[MACE-MPA-0 (machine-learned potential)] Ga3Al5As7Sb (space group Cm), Hg substituting for Ga (site 2 of 3), 1 in 6: substitution energy = 1.33 eV
[PBEsol] SbVO4 (space group I41md), neutral Sb vacancy, 24-atom cell (remark: doubtful: the moment doesn't fit the electron count, so bands are partly filled on this k-mesh): density of states within about 0.4 eV of the Fermi level = 0.230 states/eV per atom, spin polarisation near the Fermi level = 68.75 %, net spin moment of the cell = 2.737 μB, largest spin moment on one atom = 1.100 μB